Calculated properties

[GGA-PBEsol] Yb3Rh3Ga8 (Immm): average linear CTE at 300 K from full quasi-harmonic PBEsol calculations = 15.9 ×10⁻⁶ K⁻¹, degree of compensation of positive thermal expansion by NTE modes at T = 300 K, calculated with PBEsol = 0.0 %, PBEsol-calculated average linear TEC mismatch with a 21 × 10⁻⁶ K⁻¹ target at T = 300 K = 6.4 ×10⁻⁶ K⁻¹
[PBEsol, fully quasi-harmonic] NbIrSn (F-43m): average linear CTE at 300 K from full quasi-harmonic PBEsol calculations = 6.1 ×10⁻⁶ K⁻¹
[GGA-PBEsol] Mg2Pd5Hg2Zn (P4/mmm): average linear CTE at 300 K from full quasi-harmonic PBEsol calculations = 16.4 ×10⁻⁶ K⁻¹, degree of compensation of positive thermal expansion by NTE modes at T = 300 K, calculated with PBEsol = 0.0 %
[GGA-PBEsol] NbP4 (C2/c): average linear CTE at 300 K from full quasi-harmonic PBEsol calculations = 5.3 ×10⁻⁶ K⁻¹, degree of compensation of positive thermal expansion by NTE modes at T = 300 K, calculated with PBEsol = 3 %
[GGA-PBEsol] Y4PdIn12 (Im-3m): average linear CTE at 300 K from full quasi-harmonic PBEsol calculations = 17.9 ×10⁻⁶ K⁻¹, degree of compensation of positive thermal expansion by NTE modes at T = 300 K, calculated with PBEsol = 0.0 %, PBEsol-calculated average linear TEC mismatch with a 21 × 10⁻⁶ K⁻¹ target at T = 300 K = 4.8 ×10⁻⁶ K⁻¹
[PBEsol, fully quasi-harmonic] Li2TmTl5 (P4/mmm): average linear CTE at 300 K from full quasi-harmonic PBEsol calculations = 36.5 ×10⁻⁶ K⁻¹
[GGA-PBEsol] UPt4Ge12 (Im-3): average linear CTE at 300 K from full quasi-harmonic PBEsol calculations = 11.2 ×10⁻⁶ K⁻¹, degree of compensation of positive thermal expansion by NTE modes at T = 300 K, calculated with PBEsol = 4 %
[GGA-PBEsol] Zr3As2 (Pnma): average linear CTE at 300 K from full quasi-harmonic PBEsol calculations = 7.8 ×10⁻⁶ K⁻¹, degree of compensation of positive thermal expansion by NTE modes at T = 300 K, calculated with PBEsol = 0.0 %
[GGA-PBEsol] BaMg2Au4 (I4/mmm): average linear CTE at 300 K from full quasi-harmonic PBEsol calculations = 25.7 ×10⁻⁶ K⁻¹, degree of compensation of positive thermal expansion by NTE modes at T = 300 K, calculated with PBEsol = 0.0 %, PBEsol-calculated average linear TEC mismatch with a 21 × 10⁻⁶ K⁻¹ target at T = 300 K = 0.2 ×10⁻⁶ K⁻¹
[GGA-PBEsol] ScHfAl3C4 (P63mc): average linear CTE at 300 K from full quasi-harmonic PBEsol calculations = 7.0 ×10⁻⁶ K⁻¹, degree of compensation of positive thermal expansion by NTE modes at T = 300 K, calculated with PBEsol = 0.0 %
[GGA-PBEsol] NaZr3TiN5 (C2/m): average linear CTE at 300 K from full quasi-harmonic PBEsol calculations = 8.4 ×10⁻⁶ K⁻¹, degree of compensation of positive thermal expansion by NTE modes at T = 300 K, calculated with PBEsol = 0.0 %
[GGA-PBEsol] Zr5Sb4 (P63/mcm): average linear CTE at 300 K from full quasi-harmonic PBEsol calculations = 10.9 ×10⁻⁶ K⁻¹, degree of compensation of positive thermal expansion by NTE modes at T = 300 K, calculated with PBEsol = 0.0 %
[PBEsol, fully quasi-harmonic] YbCuAl (P-62m): average linear CTE at 300 K from full quasi-harmonic PBEsol calculations = 16.7 ×10⁻⁶ K⁻¹
[GGA-PBEsol] TbAl4 (Imma): average linear CTE at 300 K from full quasi-harmonic PBEsol calculations = 14.7 ×10⁻⁶ K⁻¹
[PBEsol, fully quasi-harmonic] hexagonal hafnium diboride: average linear CTE at 300 K from full quasi-harmonic PBEsol calculations = 5.0 ×10⁻⁶ K⁻¹; vs lab value: linear thermal expansion coefficient = 6.3 10⁻⁶/K (hexagonal)
[PBEsol, fully quasi-harmonic] La(CN2)F (Cmcm): average linear CTE at 300 K from full quasi-harmonic PBEsol calculations = 17.2 ×10⁻⁶ K⁻¹
[GGA-PBEsol] LaHfP2 (R-3m): average linear CTE at 300 K from full quasi-harmonic PBEsol calculations = 8.2 ×10⁻⁶ K⁻¹, degree of compensation of positive thermal expansion by NTE modes at T = 300 K, calculated with PBEsol = 0.0 %
[PBEsol, fully quasi-harmonic] zirconium monogermanide (Fm-3m): average linear CTE at 300 K from full quasi-harmonic PBEsol calculations = 8.0 ×10⁻⁶ K⁻¹
[PBEsol, fully quasi-harmonic] Zr2TaCN2 (R3m): average linear CTE at 300 K from full quasi-harmonic PBEsol calculations = 5.5 ×10⁻⁶ K⁻¹
[GGA-PBEsol] SrCdBiH (P-3m1): average linear CTE at 300 K from full quasi-harmonic PBEsol calculations = 23.7 ×10⁻⁶ K⁻¹, degree of compensation of positive thermal expansion by NTE modes at T = 300 K, calculated with PBEsol = 0.0 %
[GGA-PBEsol] LiIr2Ge (Fm-3m): average linear CTE at 300 K from full quasi-harmonic PBEsol calculations = 9.1 ×10⁻⁶ K⁻¹, degree of cancellation of the positive part of the thermal expansion by negative-γ phonon modes at 300 K with the PBEsol functional = 0.0 %
[GGA-PBEsol] Hf2SnC MAX phase (P63/mmc): average linear CTE at 300 K from full quasi-harmonic PBEsol calculations = 7.5 ×10⁻⁶ K⁻¹, degree of compensation of positive thermal expansion by NTE modes at T = 300 K, calculated with PBEsol = 0.0 %, mismatch between the PBEsol mean linear thermal expansion coefficient over 300–1000 K and 8 × 10⁻⁶ K⁻¹ = 0.0 ×10⁻⁶ K⁻¹; vs lab value: linear thermal expansion coefficient = 8.1 10⁻⁶/K (211 MAX phase, polycrystal, dilatometry)
[GGA-PBEsol] Zr3B5C (P-62m): average linear CTE at 300 K from full quasi-harmonic PBEsol calculations = 5.7 ×10⁻⁶ K⁻¹, degree of compensation of positive thermal expansion by NTE modes at T = 300 K, calculated with PBEsol = 0.0 %
[GGA-PBEsol] Zr5Sn3B (P63/mcm): average linear CTE at 300 K from full quasi-harmonic PBEsol calculations = 8.1 ×10⁻⁶ K⁻¹, degree of compensation of positive thermal expansion by NTE modes at T = 300 K, calculated with PBEsol = 0.0 %